First-principles data

## borophosphosilicate glass with three B and two P to 14 Si (modelled as Si28B6P4O75), reaction B-O + NH3 → B-NH2 + H-O of one molecule with one B-O bond, at one 1.37 Å bond picked as typical, with the attacked B bonded to 3 O, and the leaving O to 1 B and 1 Si at an angle of 138° to the bond, in the product
r²SCAN+rVV10 results
remark: the glass is a bond-switching model
r(B_attacked–O_leaving): 2.56 Å
distance of the molecule's nitrogen atom from the attacked boron atom: 1.42 Å
separation of the migrating hydrogen from the molecule-derived nitrogen: 3.37 Å
separation between the departing oxygen and the hydrogen being transferred: 0.97 Å

## borosilicate glass with an atomic ratio B:Si = 4:15 (modeled as Si30B8O72), reaction B-O + NH3 → B-NH2 + H-O of one molecule with one B-O bond, at one 1.36 Å bond picked as typical, with the attacked B bonded to 3 O, and the leaving O to 1 B and 1 Si at an angle of 145° to the bond, with the molecule beside it, before it reacts
r²SCAN+rVV10 results
remark: the glass is a bond-switching model; other bonds change too
r(B_attacked–O_leaving): 1.37 Å
distance of the molecule's nitrogen atom from the attacked boron atom: 3.98 Å
separation of the migrating hydrogen from the molecule-derived nitrogen: 1.02 Å
separation between the departing oxygen and the hydrogen being transferred: 3.78 Å